At the GFN1-xTB (tight binding) level, a nanosheet of ordered W0.5Mo0.5S2 (+0.75% biaxial strain in its plane) shows a lowest q = 0 optical phonon frequency ν_opt (minus sign if imaginary) of 114.2 1/cm. At the LDA level, HfGeO4 in Cmmm shows a lowest q = 0 optical phonon frequency ν_opt (minus sign if imaginary) of 106.4 1/cm. According to PET-OMat-S (machine-learned potential), InScNP in P3m1 has a lowest q = 0 optical phonon frequency ν_opt (minus sign if imaginary) of 90.59 1/cm. In the lab, unstrained MgO (phase not stated) shows an electronic permittivity of 2.95 (square of refractive index, labelled sodium D line). At the GGA-PBE level, h-MgO in P63/mmc (+1.5% uniaxial strain along [0001]) shows a lowest q = 0 optical phonon frequency ν_opt (minus sign if imaginary) of 283.4 1/cm and an average ε_∞ of 2.989. According to PET-OMat-S (machine-learned potential), RuCoPtAl3 in P4mm has a lowest q = 0 optical phonon frequency ν_opt (minus sign if imaginary) of 93.43 1/cm. At the PET-OMAD-S (machine-learned potential) level, a nanosheet of TiSeTe shows a lowest q = 0 optical phonon frequency ν_opt (minus sign if imaginary) of 61.54 1/cm. At the MACE-MPA-0 (machine-learned potential) level, ScY2AlO6 in Cm shows a lowest q = 0 optical phonon frequency ν_opt (minus sign if imaginary) of 67.92 1/cm. According to LDA, Al2NP in P-6m2 has a lowest q = 0 optical phonon frequency ν_opt (minus sign if imaginary) of -285.8 1/cm. According to PET-OMAD-S (machine-learned potential), Bi4Sb in I4/mmm has a lowest q = 0 optical phonon frequency ν_opt (minus sign if imaginary) of 35.44 1/cm. At the GGA-PBEsol level, KLaTi2O6 in P4/mmm (started as Amm2) shows a lowest q = 0 optical phonon frequency ν_opt (minus sign if imaginary) of 39.62 1/cm, an average ε_∞ of 6.465, a directionally averaged long-wavelength refractive index of 2.543 and a n_e − n_o of 0.006. At the PET-MAD-S 1.6+D3(BJ) (machine-learned potential) level, ZnSiO3 (zinc metasilicate) in C2/m shows a lowest q = 0 optical phonon frequency ν_opt (minus sign if imaginary) of 111.7 1/cm. According to GGA-PBE, TiAgCu2 in Fm-3m has a lowest q = 0 optical phonon frequency ν_opt (minus sign if imaginary) of 141.5 1/cm. At the PET-OMAD-S+D3(BJ) (machine-learned potential) level, ordered In0.5Ga0.5N in P3m1 (+2.4% uniaxial strain along [0001]) shows a lowest q = 0 optical phonon frequency ν_opt (minus sign if imaginary) of 100.5 1/cm. According to PBE+D3(BJ), WMoS2Te2 in P-6m2 (+1% uniaxial strain along [0001]) has a lowest q = 0 optical phonon frequency ν_opt (minus sign if imaginary) of 32.65 1/cm. According to GGA-PBEsol, L10 PdFe in P4/mmm has a lowest q = 0 optical phonon frequency ν_opt (minus sign if imaginary) of 174.3 1/cm. At the MACE-MPA-0 (machine-learned potential) level, Mn2Ni3Au3 in P-4m2 shows a lowest q = 0 optical phonon frequency ν_opt (minus sign if imaginary) of 71.22 1/cm. At the GGA-PBEsol level, K3ClI2 in P-3m1 shows a lowest q = 0 optical phonon frequency ν_opt (minus sign if imaginary) of 43.88 1/cm, an average ε_∞ of 2.810, a directionally averaged long-wavelength refractive index of 1.676 and a n_e − n_o of -0.013. According to GGA-PBEsol, anti-Ruddlesden-Popper Sr4Sb2O in I4/mmm (+2.25% shear strain between [100] and [001]) has a lowest q = 0 optical phonon frequency ν_opt (minus sign if imaginary) of -39.45 1/cm. According to MACE-MPA-0 (machine-learned potential), Zr3N in R-3c has a lowest q = 0 optical phonon frequency ν_opt (minus sign if imaginary) of 91.37 1/cm. At the PET-OMat-S (machine-learned potential) level, Sc2MnO3S in P-6m2 (remark: doubtful: it relaxed to a cell whose proportions differ from the given one's by over 8%) shows a lowest q = 0 optical phonon frequency ν_opt (minus sign if imaginary) of 11.95 1/cm. At the PBE+D3(BJ) level, 2H ε-gallium selenide shows a lowest q = 0 optical phonon frequency ν_opt (minus sign if imaginary) of 18.69 1/cm. At the r²SCAN level, low cristobalite (silica) shows a lowest q = 0 optical phonon frequency ν_opt (minus sign if imaginary) of 51.24 1/cm. At the LDA level, NbZrC2 in P4/mmm shows a lowest q = 0 optical phonon frequency ν_opt (minus sign if imaginary) of 225.5 1/cm. According to PET-OMat-S (machine-learned potential), CeLaSb2Te2 in P4mm has a lowest q = 0 optical phonon frequency ν_opt (minus sign if imaginary) of 53.40 1/cm. At the PBE+D3(BJ) level, monoclinic indium monoselenide in C2/m (+0.75% biaxial strain in the (010) plane) shows a lowest q = 0 optical phonon frequency ν_opt (minus sign if imaginary) of 51.81 1/cm. At the PBE+D3 level, Ca4BiAs in I4mm shows a lowest q = 0 optical phonon frequency ν_opt (minus sign if imaginary) of 67.95 1/cm. According to PET-OMat-S (machine-learned potential), MnFe2 in P-3m1 (-1.5% biaxial strain in the (0001) plane) has a lowest q = 0 optical phonon frequency ν_opt (minus sign if imaginary) of 114.1 1/cm. According to r²SCAN, a nanosheet of ordered Ta0.75Nb0.25S2 (+2% biaxial strain in its plane) has a lowest q = 0 optical phonon frequency ν_opt (minus sign if imaginary) of 94.88 1/cm. At the SevenNet-0 (machine-learned potential) level, Pb2HfTiO6 in Amm2 shows a lowest q = 0 optical phonon frequency ν_opt (minus sign if imaginary) of 29.67 1/cm. At the rigid-ion Morse (force field) level, SrFe2TiO6 in R32 shows a lowest q = 0 optical phonon frequency ν_opt (minus sign if imaginary) of -217.6 1/cm. According to RPBE, hcp aluminum in P6_3/mmc has a lowest q = 0 optical phonon frequency ν_opt (minus sign if imaginary) of 132.4 1/cm. According to GGA-PBEsol, Ba2PbO4 (barium orthoplumbate) in Pbam has a lowest q = 0 optical phonon frequency ν_opt (minus sign if imaginary) of 58.41 1/cm, an average ε_∞ of 5.020 and a directionally averaged long-wavelength refractive index of 2.241.